Simulation summary

1. gallium arsenide GaAs, V_As–C_As complex, charge +1, spin 1/2, about Cs symmetry, nucleus: As with 4 Ga at 2.45 to 2.48 Å, 2.45 Å from the atom with the most spin, mean of 2 alike: PBEsol on HSE06 geometries (remark: this charge is never the stable one; the isotropic part lacks core polarization; in a test radical the isotropic part was over 25% off the all-electron value) isotropic ⁷⁵As hyperfine coupling a 14.5 MHz, axial ⁷⁵As hyperfine coupling b (A∥ = a + 2b) 8.32 MHz